First-principles data

According to harmonic transition-state theory on rev-vdW-DF2, the reaction Rh(EtCp)(chd)* → Rh(cyclo[C(CHCH3)CHCHCHCH])(chd)* + H* on Rh(111) precovered with 7.6 CO per nm² (1.57 nm² cell, chd: 1,3-cyclohexadiene) (remark: this method missed its lab check on clean surfaces' barriers; may be too fast, as any rise to the separated fragments isn't counted) has a decadic logarithm of the forward rate coefficient in s⁻¹ at 200 °C of 9.3, a decadic logarithm of the forward rate coefficient in s⁻¹ at 300 °C of 9.9 and a decadic logarithm of the forward rate coefficient in s⁻¹ at 400 °C of 10.3.
At the transition-state theory on PBEsol level, Sn adatom at a close-packed Ta(110) step (remark: the same calculation in r2SCAN+rVV10 missed its lab check on barriers) shows a terrace hopping rate per path at 25 °C of 7.8e+07 s⁻¹, a terrace hopping rate per path at 100 °C of 5.6e+08 s⁻¹, a terrace hopping rate per path at 250 °C of 5.2e+09 s⁻¹ and a terrace hopping rate per path at 400 °C of 1.8e+10 s⁻¹.
At the r2SCAN level, a bismuth-on-sulfur substitution in zinc-blende CdS shows a Q_Bader(Bi), q = +5 of 1.25 e, a Q_Bader(Bi), q = +3 of 0.58 e, a Q_Bader(Bi), q = +1 of -0.10 e, a Q_Bader(Bi), q = 0 of -0.33 e and a Q_Bader(Bi), q = -1 of -0.53 e.
At the r2SCAN level, Mo3Si (No. 223) (Cr3Si-type structure, in tension along [111], other stresses relaxed) shows a bond distance r_Mo–Si (bond with the largest elongation, ε_tensile = 0%) of 2.731 Å, a bond distance r_Mo–Si (bond with the largest elongation, ε_tensile = 1%) of 2.745 Å, a bond distance r_Mo–Si (bond with the largest elongation, ε_tensile = 2.5%) of 2.766 Å, a bond distance r_Mo–Si (bond with the largest elongation, ε_tensile = 5%) of 2.802 Å, a bond distance r_Mo–Si (bond with the largest elongation, ε_tensile = 7.5%) of 2.839 Å and a bond distance r_Mo–Si (bond with the largest elongation, ε_tensile = 10%) of 2.876 Å.
According to r2SCAN with half a core hole, an O atom (neighbours Ga at 1.81 Å (which has 4 O), Zn at 1.88 Å (3 O), Zn at 1.96 Å (4 O)) in amorphous Ga-Zn oxide (Ga:Zn = 5:1) (defect-free, quenched sample 6, 1 eV broadening, energy scale calibrated to ZnO's measured peak) (remark: not checked against measurements; a learned potential made the glass) has a cross section at the 1st of 4 maxima in the O K-edge NEXAFS spectrum of 0.80 Mb, an O K-edge absorption cross section at the 2nd of 4 peaks of 1.18 Mb, an O K-edge NEXAFS cross section at the 3rd of 4 maxima of 0.89 Mb and a photoabsorption cross-section σ at O K-edge peak 4 of 4 of 0.46 Mb.
According to r2SCAN, a potassium-on-yttrium substitution in YAl3N4 (No. 8) (an ordered alloy) (remark: this charge state isn't settled) has a Q_Bader(K), q = +4 of 0.74 e, a Q_Bader(K), q = +3 of 0.74 e, a Q_Bader(K), q = +1 of 0.72 e, a Q_Bader(K), q = 0 of 0.71 e, a Q_Bader(K), q = -1 of 0.69 e and a Q_Bader(K), q = -2 of 0.67 e.
According to r2SCAN, an O atom (neighbours Zn at 1.94 Å (which has 3 O), Zn at 1.96 Å (4 O), Zn at 2.01 Å (4 O), Zn at 2.03 Å (4 O); 2.75 Å from the defect) at an O vacancy holding one H (charge -1; as H on metal; the missing O was bonded to 5 Zn; nearest metals Zn at 2.0 Å, Zn at 2.0 Å, Zn at 2.2 Å, Zn at 2.4 Å and Zn at 2.5 Å) in amorphous Ga-Zn oxide (Ga:Zn = 1:5) (remark: such values missed their lab check; a learned potential made the glass; it may ionize in a larger cell; metals trap two of the electrons, and in HSE06 such forms are almost never as stable as charge +1) has a nuclear quadrupole coupling constant C_Q of ¹⁷O of -3.23 MHz and a ηQ of 0.56.
At the optB88-vdW//rev-vdW-DF2 level, Cl loss from AlCl3* to give AlCl2* and Cl* on the Al-terminated (001) facet of θ-CuAl2 already covered by 6.8 I adatoms per nm² (1.46 nm² cell) (remark: the same calculation in rev-vdW-DF2 missed its lab check on clean surfaces' barriers; the saddle has no imaginary mode on a rigid slab; the surface itself rearranges; the layer rearranges into a higher form than its reference, and a lower one may exist; it binds differently on the clean surface) shows a difference in gas-referenced transition-state energy between the covered and clean surfaces (covered − clean) of 1.88 eV.
According to r2SCAN-D4/SMD//B3LYP-D4, the aqueous cleavage of the Si-H bond of SiH(GeH3)2-H (a cluster model of SiGe) by OH⁻ with N(CH3)4⁺ (3 further explicit waters, etchant at 1 mol/L, its parts already together, associative path) (remark: this method missed its lab check) has a Gibbs free energy of the reactant complex relative to the separated reactants at 25 °C of 27.4 kJ mol⁻¹, a relative Gibbs energy of TS1 (Si-O formation, 25 °C, separated reactants taken as zero) of 48.9 kJ mol⁻¹, a Gibbs free energy at 25 °C of adduct intermediate Int1 referenced to the infinitely separated reactants of 23.5 kJ mol⁻¹, a Gibbs free energy change at 25 °C from the separated reactants to the second intermediate, with the bond broken and a new group bonded to the central atom of 46.2 kJ mol⁻¹ and a Gibbs free energy of the product complex relative to the separated reactants at 25 °C of -60.7 kJ mol⁻¹.
At the DD-PBE0 on HSE06 geometries level, a zirconium-on-aluminum substitution in 2H-AlN (charge 0, spin 1/2, about Cs symmetry, nucleus: Al with 4 N at 1.87 to 1.91 Å, 3.3 Å from the atom with the most spin) shows a ²⁷Al CQ of -3.06 MHz and a net unpaired spin inside the atomic Voronoi polyhedron of 0.013 electrons.
According to r2SCAN, a vacant gallium site next to a hafnium-on-indium substitution in InGaZnO4 (No. 10) (with its cations ordered, on the In site with 6 O neighbours at a mean 2.19 Å, net spin 1 μB at charge -1 and 0 μB at charge -2) has a generalised configuration coordinate offset ΔQ between the -1 and -2 charge states of 1.92 amu^½ Å and a maximum atomic displacement between charge states -1 and -2 of 0.17 Å.
At the r2SCAN + T-matrix and Boltzmann transport level, Na on Ga's site in beta-Ga2O3 (C2/m) (octahedral Ga site, neutral, 1e20 defects/cm³, averaged over directions) (remark: this method missed its lab check; probably a little high, from the phonon mesh; rough, as an atom is too loosely held to be harmonic) shows a relative lowering of the 300 K lattice thermal conductivity of 43 % and an increase in thermal resistivity at room temperature of 41 m K/kW.